First-principles data

PBEsol gives YLiGa intermetallic (No. 194) (at 4 gigapascals) a DOS within ~0.2 eV of EF of 1.046 states/eV per atom.
HSE06 gives rocksalt TiC (No. 225) (uniaxial [111] strain of +2%, laterally clamped) a DOS within ~0.2 eV of EF of 0.101 states/eV per atom, an E_strained − E_unstrained of 6.579 meV/atom and a uniaxial stress (tension positive) of 10.69 GPa.
r2SCAN predicts that TaNiAl (P-6m2) has a DOS within ~0.2 eV of EF of 0.796 states/eV per atom and a mean Fermi speed of 2.372 10⁵ m/s.
HISS predicts that NiTeSe (P3m1) has a DOS within ~0.2 eV of EF of 0.296 states/eV per atom and a mean Fermi speed of 6.200 10⁵ m/s.
BLYP gives HfTaTi2N4 (hafnium tantalum titanium nitride) (No. 47) a DOS within ~0.2 eV of EF of 0.416 states/eV per atom.
r2SCAN gives ScZrV2Sb2 (scandium zirconium vanadium antimonide) (No. 107) a DOS within ~0.2 eV of EF of 0.529 states/eV per atom.
TM predicts that rhombohedral Ni3S2 has a DOS within ~0.2 eV of EF of 0.402 states/eV per atom.
AM05 predicts that TiRhAl2 intermetallic (No. 99) has a DOS within ~0.2 eV of EF of 0.755 states/eV per atom and a mean Fermi speed of 2.388 10⁵ m/s.